When Zn→Ru substitution (Zn in place of Ru) at the Σ3 (111)[1-10] symmetric tilt GB in CsCl-structure RuAl (one solute atom per 0.62 nm²) is calculated with RPBE (remark: not checked against measurements), the minimum segregation energy over all sites, relative to a substitutional site in bulk RuAl (negative if bound) is -0.12 eV.